Calculated properties

Crystal	Symmetry	Case	Method	Remark	Result
CsHf2Br9	P2/c, no. 13	selenium at the bromine position (Se_Br) (site 2 of 5), 1 of 36 replaced	r²SCAN	-	substitution energy E_sub 2.37 eV
AlF3	Pm-3m, no. 221	germanium at the aluminum position (Ge_Al), 1 of 16 replaced	LDA	-	total magnetic moment per cell 1 μ_B; maximum spin magnetic moment on a single atom 0.924 μ_B
Pt2BiSe3	R-3m, no. 166	neutral platinum monovacancy (V_Pt) (6-fold site), cell size N_atoms = 48	r²SCAN	-	electronic density of states near the Fermi level (within about 0.4 eV) 0.348 states/eV per atom
NaMg2InSe4	I-42m, no. 121	(100) slab, film thickness 15.6 Å	HSE06	-	calculated band gap 2.04 eV
CuAlTe2	I-42d	Pt substituting for Cu, 1 in 8	r²SCAN	-	a 6.027 Å; unit-cell parameter c 12.10 Å; doped-site bond distance d_avg, averaged over the 4 nearest neighbours 2.623 Å; volume change per atom 0.268 %
Mg3Y3RhPd2	P-62m, no. 189	(10-10) slab, film thickness 6.3 Å	r2SCAN+D3(BJ)-ATM	-	E_surf 1.35 J/m²
CsAgF3	I4/mcm, no. 140	-	WC	doubtful: it includes the strain energy of another functional's geometry	E_f -1.89 eV per atom
Zr4Zn3Al	P4/mmm	(110) surface, 4.3 Å film	PBEsol	-	work function φ 3.71 eV
Mg6Pt8ZnCd	Cmmm, no. 65	-	MACE-MPA-0 (machine-learned potential)	-	E_f -0.76 eV per atom
W2Al	-	thin film exposing the (11-20) face, slab thickness ca. 13 Å, Miller indices {110} in the underlying cubic lattice, Pt substitution at the outermost Al positions	SG4	-	work function φ 4.96 eV
NbIrB3	Cmcm, no. 63	(001) slab, film thickness 9.5 Å	PBEsol	-	E_surf 2.81 J/m²
CoAuIn3	P3m1	-	PBEsol	-	elastic stiffness coefficient c33 192.1 GPa; elastic stiffness coefficient c44 45.45 GPa; Poisson's ratio (Hill) 0.324; polycrystalline longitudinal sound velocity 3.933 km s⁻¹; transverse sound velocity v_t of the polycrystalline aggregate 2.008 km s⁻¹; Debye temperature from elastic constants 250.1 K
LiAuH2	R-3m, no. 166	(11-20) slab, film thickness 14.1 Å	HSE06	doubtful: the k-points may have missed a band edge, or a crossing of bands	calculated band gap 1.48 eV
Mo2SiGe3	Cm	neutral Mo vacancy (next to 8 Ge and 2 Si), 36-atom cell	r²SCAN	-	electronic density of states near the Fermi level (within about 0.4 eV) 0.170 states/eV per atom
Mn2Fe10Pt2CoNi	Imm2, no. 44	-	r²SCAN	-	mean interatomic distance between nickel and its 8 nearest neighbouring atoms 2.472 Å
Hf2N2O	P21/m, no. 11	-	HSE06	-	E_f -2.22 eV per atom
GaAlBAs3	Cm, no. 8	-	r²SCAN	-	V/N 19.5 Å³/atom
L12 TiCo3	Pm-3m	Sc substituting for Ti, 1 in 8	PBEsol	doubtful: the cells may be in different spin or electronic states, so their differences needn't come from the stated change	spin polarization ratio near the Fermi energy -46.40 %; total magnetic moment per cell 20.77 μ_B; maximum spin magnetic moment on a single atom 1.022 μ_B
HgGaTeI	P3m1, no. 156	-	LDA	-	elastic stiffness coefficient c44 18.20 GPa; Poisson's ratio (Hill) 0.298
Pt4NiCu4	I4/mmm, no. 139	(001) slab, film thickness 3.7 Å	HSE06	doubtful: it includes the strain energy of another functional's geometry	E_surf 1.59 J/m²
La9Al3O2	P-3m1, no. 164	nitrogen at the oxygen position (N_O), 1 of 4 replaced	SevenNet-0 (machine-learned potential)	-	substitution energy E_sub 2.73 eV
UHg2	P6/mmm	(10-10) surface, 4.4 Å film	HSE06	doubtful: it includes the strain energy of another functional's geometry	E_surf 0.94 J/m²
MnFeB3	Cmcm, no. 63	-	HSE06	-	electronic density of states near the Fermi level (within about 0.2 eV) 0.263 states/eV per atom; spin polarization ratio near the Fermi energy 2.69 %; maximum spin magnetic moment on a single atom 3.033 μ_B
Ag9Cu	Pmmm	(110) surface, 6.9 Å film	EAM (force field)	-	E_surf 0.87 J/m²